Q: What does r2SCAN+rVV10 with independent particles and HSE06's gap, at 589 nm give for SiICl [C2/m, monoclinic]?
A: The optical birefringence at λ = 589 nm (provided ħω is below the direct bandgap) is 0.787 and the refractive index at 589 nm (for photon energies below the direct gap) is 2.36.

Task: estimate the r2SCAN+rVV10 with independent particles and HSE06's gap, at 589 nm result for CsBr2Cl [Pnma, orthorhombic].
Answer: optical birefringence at λ = 589 nm (provided ħω is below the direct bandgap) 0.726 and refractive index at 589 nm (for photon energies below the direct gap) 2.07

Task: estimate the r2SCAN with independent particles and HSE06's gap, at 589 nm result for AgMoO2(AsO4) [Pnma].
Answer: optical birefringence at λ = 589 nm (provided ħω is below the direct bandgap) 0.288 and refractive index at 589 nm (for photon energies below the direct gap) 2.21

Task: estimate the r2SCAN with independent particles and HSE06's gap, at 589 nm result for Nb2O5 [I4_1/amd, tetragonal].
Answer: optical birefringence at λ = 589 nm (provided ħω is below the direct bandgap) 0.220 and refractive index at 589 nm (for photon energies below the direct gap) 2.37

Task: estimate the r2SCAN with independent particles and HSE06's gap, at 589 nm result for TeSeO4 [Ima2, orthorhombic].
Answer: optical birefringence at λ = 589 nm (provided ħω is below the direct bandgap) 0.326 and refractive index at 589 nm (for photon energies below the direct gap) 2.14

Task: estimate the r2SCAN+rVV10 with independent particles and HSE06's gap, at 589 nm result for GaO [Imm2, orthorhombic].
Answer: optical birefringence at λ = 589 nm (provided ħω is below the direct bandgap) 0.236 and refractive index at 589 nm (for photon energies below the direct gap) 2.05

Q: What does r2SCAN with independent particles and HSE06's gap, at 589 nm give for cubic double perovskite Sr2AlNbO6?
A: The optical birefringence at λ = 589 nm (provided ħω is below the direct bandgap) is 0.000 and the refractive index at 589 nm (for photon energies below the direct gap) is 2.09.

Q: What does r2SCAN+rVV10 with independent particles and HSE06's gap, at 589 nm give for Li8Ta2O5F4 [P2/m, monoclinic]?
A: The optical birefringence at λ = 589 nm (provided ħω is below the direct bandgap) is 0.639 and the refractive index at 589 nm (for photon energies below the direct gap) is 2.23.

Q: What does r2SCAN+rVV10 with independent particles and HSE06's gap, at 589 nm give for Cd2P2Se6 [R-3]?
A: The optical birefringence at λ = 589 nm (provided ħω is below the direct bandgap) is 0.414 and the refractive index at 589 nm (for photon energies below the direct gap) is 2.94.

Task: estimate the r2SCAN with independent particles and HSE06's gap, at 589 nm result for Na3Hg6Sn4F23 [P1, triclinic].
Answer: optical birefringence at λ = 589 nm (provided ħω is below the direct bandgap) 0.577 and refractive index at 589 nm (for photon energies below the direct gap) 1.83

Q: What does r2SCAN with independent particles and HSE06's gap, at 589 nm give for Li2B2S5 [Cmcm]?
A: The optical birefringence at λ = 589 nm (provided ħω is below the direct bandgap) is 0.478 and the refractive index at 589 nm (for photon energies below the direct gap) is 2.13.

Q: What does r2SCAN+rVV10 with independent particles and HSE06's gap, at 589 nm give for CaSnSiS4 [Pnma, orthorhombic]?
A: The optical birefringence at λ = 589 nm (provided ħω is below the direct bandgap) is 0.037 and the refractive index at 589 nm (for photon energies below the direct gap) is 2.57.